{"formula": "ZnIn2", "sg": "I4/mcm", "case": "(101) surface, 4.3 Å film", "xc": "LDA", "electronic density of states near the Fermi level (within about 0.2 eV) [states/eV per atom]": 0.610}
{"formula": "NiAs-type CrSb", "sg": "P63/mmc", "case": "(10-10) surface, 3.5 Å film", "xc": "r²SCAN", "electronic density of states near the Fermi level (within about 0.2 eV) [states/eV per atom]": 1.038, "maximum local spin moment [μ_B]": 3.596}
{"formula": "AlAg", "sg": "R3̄m, rhombohedral", "case": "(112̄0) slab, 10.4 Å thick", "xc": "LDA", "electronic density of states near the Fermi level (within about 0.2 eV) [states/eV per atom]": 0.389}
{"formula": "hcp Al", "case": "(101̄0) slab, 14.8 Å thick", "xc": "PW91", "remark": "doubtful", "electronic density of states near the Fermi level (within about 0.2 eV) [states/eV per atom]": 0.456}
{"formula": "Cd₃Mg", "sg": "Pm3̄m, cubic", "case": "(111) slab, 5.1 Å thick", "xc": "PBE+D3(BJ)", "electronic density of states near the Fermi level (within about 0.2 eV) [states/eV per atom]": 0.329}
{"formula": "AgLi₂Ge", "sg": "Fm3̄m, cubic", "case": "(110) slab, 8.7 Å thick", "xc": "r²SCAN", "electronic density of states near the Fermi level (within about 0.2 eV) [states/eV per atom]": 0.369}
{"formula": "rock-salt TiC", "sg": "Fm3̄m, cubic", "case": "(001) slab, 10.7 Å thick", "xc": "GGA-PBEsol", "electronic density of states near the Fermi level (within about 0.2 eV) [states/eV per atom]": 0.163}
{"formula": "Fe3Si", "sg": "Fm-3m", "case": "(110) surface, 7.8 Å film", "xc": "WC", "electronic density of states near the Fermi level (within about 0.2 eV) [states/eV per atom]": 0.856, "spin polarisation near the Fermi level [%]": -38.92, "maximum local spin moment [μ_B]": 2.667}
{"formula": "NbTi", "sg": "Cmmm", "case": "(100) surface, 9.7 Å film", "xc": "GGA-PBE", "electronic density of states near the Fermi level (within about 0.2 eV) [states/eV per atom]": 1.430}
{"formula": "zinc-blende TaC", "case": "(110) slab, 8.5 Å thick", "xc": "GGA-PBEsol", "electronic density of states near the Fermi level (within about 0.2 eV) [states/eV per atom]": 0.351}
{"formula": "Pt₂GeSi", "sg": "Pmn2₁, orthorhombic", "case": "(100) slab, 3.6 Å thick", "xc": "PBEsol+SOC", "electronic density of states near the Fermi level (within about 0.2 eV) [states/eV per atom]": 0.562}
{"formula": "RuPdSi4", "sg": "R-3m", "case": "(11-20) surface, 4.0 Å film", "xc": "r²SCAN", "electronic density of states near the Fermi level (within about 0.2 eV) [states/eV per atom]": 0.267}